Computed values

Formula; Case; Method; Remark; Characteristic distance from C to its nearest C neighbour [Å]; Typical d(C–nearest Ti) [Å]; Typical d(C–nearest Al) [Å]; Characteristic distance from Ti to its nearest Ti neighbour [Å]; Typical d(Ti–nearest Al) [Å]; Characteristic distance from Al to its nearest Al neighbour [Å]
Ti36Al54C10 as a non-crystalline solid; melt-and-quench method; DFT-PBEsol; "some light atoms bonded to each other; a learned potential made the glass"; 2.99; 2.05; 2.05; 2.82; 2.67; 2.62